Calculated properties

* CoNiW$_2$P$_4$ (space group P$\bar{3}$m1, trigonal), neutral W monovacancy (V$_\text{W}$), 32-atom cell: HISS density of states N(E) averaged over approximately E$_F$ ± 0.4 eV 0.192 states/eV per atom